Calculated properties

Compound; System; Theory; Remark; in-plane infrared intensity Ix + Iy per cell [km/mol]
OH-terminated α-cristobalite SiO2(101) with 4.9 single Si-OH groups per nm²; band of the antisymmetric C-H stretch of CH3 bonded to Si (6 modes per cell) at the reacting site before the step O-SiMe3* + SiCl4 → O-SiCl3* + SiMe3Cl (earlier: SiMe3(NMe2) binds at O-H and loses NMe2 as HNMe2), supercell cross-section 1.6 nm²; DFT (PBEsol); "not checked against measurements; rough, from few k-points"; 15